According to optB88-vdW//r2SCAN+rVV10, an inhibitor layer of CF3COOH (bound by CF3COOH + NH2* → C2O2F3* + NH3) on a-Si₃N₄ surface bearing 4.3 NH₂ groups and 4.3 NH groups per nm² (1.16 nm² cell) (remark: r2SCAN+rVV10 missed its lab check on layers' densities and losses; one patch of a glass that a learned potential made; the slab has a lower form) has a coverage at saturation, defined by site exhaustion or by further molecules gaining over 0.7 eV less than the first of 3.4 molecules per nm².
At the PBEsol ΔSCF on r2SCAN+rVV10 geometries level, a C atom (in C12H33N4Zr; bonded to 3 H and C; C-C 1.52 Å; one of 3 alike) of reacted Zr(NEtMe)4 (turned into C12H33N4Zr (with H from the slab, on O)) on SiO₂(0001) (α-quartz, 9.7 geminal silanols/nm²) (coverage 0.70 per nm²) (remark: not checked against measurements; other products may be lower) shows a core-level C 1s binding-energy shift (relative to C bonded to 3 H and C in gaseous Zr(NEtMe)4) of -0.10 eV.
According to PBEsol on rescaled r2SCAN geometries, interstitial hydrogen diffusion in platinum [Fm-3m] (remark: the same calculation in r2SCAN missed its lab check on activation energies; run without spin, though r2SCAN would give the crystal moments) has a classical energy barrier to three-dimensional migration (no ZPE) of 0.10 eV and an energy barrier to diffusion in 3D with zero-point vibrational energy from r2SCAN of 0.11 eV.
At the r2SCAN+rVV10 level, perovskite SrTiO3 with 2 Na for Sr and 1 O vacancy in 4 formula units (lowest arrangement found, stress-free, space group Cm, pseudocubic axes a ≤ b ≤ c) (remark: this method missed its lab check; omits the quantum motion that keeps real SrTiO3 non-polar) shows a soft-mode frequency (E ∥ a) of 119 cm⁻¹, an ω_soft (E ∥ b) of 194 cm⁻¹, a soft-mode frequency along the c axis of 332 cm⁻¹, a Δε_soft/ε_ion along a of 0.26, a fraction of the b-axis ionic permittivity due to the soft mode of 0.12 and a soft-mode share of the c-axis lattice permittivity of 0.12.